With HSE06 on r²SCAN+rVV10 geometries, we obtain for a vacuum-separated Hf0.5Zr0.5O2 (001) slab containing 2 cation layers and constructed from the monoclinic structure (space group P21/c) (cations ordered in alternating Hf and Zr planes, 2 H2O per surface, in-plane cell area 27 Å²) (remark: not checked against measurements) an energy relative to the bulk monoclinic (P21/c) phase and free H2O at 0 K of 23.0 meV per cation. Calculations on a free-standing (100) film of 8 cation layers cut from tetragonal (P42/nmc) ZrO2 (indexed on a 3.6 × 3.6 × 5.2 Å cell, with 5 H2O taken up on each face per 37 Å² cell) with PBEsol on r²SCAN+rVV10 geometries (remark: not checked against measurements; it may have no barrier to the lower form; only metastable) yield an energy relative to the bulk monoclinic (P21/c) phase and free H2O at 0 K of -179.1 meV per cation. With r²SCAN on r²SCAN+rVV10 geometries, we obtain for a free-standing HfO2 slab (parent phase: tetragonal P42/nmc, orientation: (101), cation layers: 5) (indexing cell 3.6 Å × 3.6 Å × 5.2 Å, H2O uptake of 5 per 45 Å² per side) (remark: not checked against measurements; it may have no barrier to the lower form; only metastable) an energy relative to the bulk monoclinic (P21/c) phase and free H2O at 0 K of -11.2 meV per cation.